DFT results

monoclinic RhGeTe4 in C2/m, #12 by r2SCAN+D4 => theoretical isolated monolayer bandgap 0.00 eV
monoclinic BiSb7Te12 in C2/m, #12 by r2SCAN+rVV10 => theoretical isolated monolayer bandgap 0.94 eV